Calculated properties

* HfO2 (No. 29), lanthanum-on-hafnium substitution paired with a lanthanum-on-hafnium substitution (La_Hf–La_Hf), in its lowest form at each charge: DD-r2SCAN (remark: not checked against measurements) relaxation volume (charge 0) 26.6 Å³, slope of the formation energy with tensile biaxial strain in the (001) plane (charge 0) -517 meV/%, slope of the formation energy with tensile strain under uniaxial stress along [100] (charge 0) -145 meV/%
* beta-SiC, carbon on the silicon site paired with carbon on the silicon site (C_Si–C_Si), in its lowest form at each charge: r²SCAN (remark: not checked against measurements) relaxation volume (charge +2, Fermi level at the valence band top) -14.4 Å³, relaxation volume (charge +2, Fermi level at the conduction band bottom) -15.3 Å³, slope of the formation energy with tensile biaxial strain in the (001) plane (charge +2, Fermi level at the valence band top, minimum over orientations) 270 meV/%, slope of the formation energy with tensile biaxial strain in the (001) plane (charge +2, Fermi level at the valence band top, maximum over orientations) 289 meV/%, slope of the formation energy with tensile strain under uniaxial stress along [110] (charge +2, Fermi level at the valence band top, minimum over orientations) 78 meV/%, slope of the formation energy with tensile strain under uniaxial stress along [110] (charge +2, Fermi level at the valence band top, maximum over orientations) 208 meV/%
* θ-Al2O3 (C2/m), Ga on Al's site next to Hf on Al's site, in its lowest form at each charge: HSE06 (remark: not checked against measurements) relaxation volume (charge +1, Fermi level at the valence band top) 13.4 Å³, relaxation volume (charge +1, Fermi level at the conduction band bottom) 20.7 Å³, slope of the formation energy with tensile biaxial strain in the (001) plane (charge +1, Fermi level at the valence band top) -267 meV/%, slope of the formation energy with tensile strain under uniaxial stress along [100] (charge +1, Fermi level at the valence band top) -61 meV/%